DFT results

formula, system, method, remark, ΔE_mix vs. isostructural 2D PbO and 2D PbS [meV per atom]
Pb4S3O, 2D sheet, PBEsol, doubtful: the cell and its end members may not have kept one structure, 105.5